Within rVV10, Hf₂S₃Se₃Sn [P3m1, No. 156] (+1.5% (0001) biaxial strain) (remark: without LO-TO splitting) is found to have a highest zone-center phonon frequency of 315 cm⁻¹. Within hybrid DFT (HSE06), Cd₃Mg₃Se₅Te [P3m1, No. 156] (-2.4% [0001] uniaxial strain, lateral dimensions fixed) (remark: without LO-TO splitting) is found to have a highest zone-center phonon frequency of 317 cm⁻¹. Nb3Co2In3 [P-62m] was studied in DFT (PBEsol), where its transverse speed of sound in a polycrystal equals 2.807 km/s and its elastic Debye temperature equals 364.8 K. Within DFT (r2SCAN), BaBrSe [Immm, No. 71] (remark: without LO-TO splitting) is found to have a highest zone-center phonon frequency of 274 cm⁻¹. ordered BeMgSe₁.₅S₀.₅ [Cm, No. 8] was studied in DFT (r2SCAN), where its mean electron effective mass equals 0.50 electron masses. Al₂WZn [I-4m2, No. 119] (+2% (001) biaxial strain) was studied in r²SCAN+rVV10, where its density of states within about 0.2 eV of the Fermi level equals 0.125 states/eV per atom, its energy relative to the unstrained cell equals 12.97 meV/atom and its mean in-plane stress, positive in tension equals 6.921 GPa. Within PET-OMat-S (machine-learned potential), AgAsO₄Sr [Cmcm, No. 63] is found to have a lowest optical phonon at the zone centre (negative if imaginary) of 34.41 cm⁻¹. CuIn₂SnSr [I4mm, No. 107] (constrained to the SrAgIn₂Sn lattice) was studied in DFT (PBEsol), where its density of states within about 0.2 eV of the Fermi level equals 0.233 states/eV per atom, its Drude plasma energy (mean over directions) equals 4.104 eV, its Drude plasma energy (in the basal plane) equals 4.734 eV, its Drude plasma energy (along c) equals 2.389 eV, its resistivity times mean free path, ρλ (mean over directions) equals 27.01 10⁻¹⁶ Ω m² and its resistivity times mean free path, ρλ (in the basal plane) equals 20.57 10⁻¹⁶ Ω m². Within DFT (r2SCAN), Pd₂Ta₃ [I4/mmm, No. 139] (+1% (001) biaxial strain) (remark: without LO-TO splitting) is found to have a highest zone-center phonon frequency of 183 cm⁻¹. H₆PdRb₂ [Fm-3m, No. 225] (at 3 GPa) was studied in DFT (PBEsol), where its computed smallest direct gap equals 3.159 eV. Within PBEsol+SOC, Y2ZnFe3 [R-3m] is found to have a density of states within about 0.2 eV of the Fermi level of 0.986 states/eV per atom, a largest spin moment on one atom of 1.639 μB and a largest orbital moment on one atom, in size of 0.053 μB. Within DFT (PBEsol), AlCuTa [Imma, No. 74] is found to have a longitudinal speed of sound in a polycrystal of 5.637 km/s, a transverse speed of sound in a polycrystal of 3.295 km/s and an elastic Debye temperature of 449.7 K.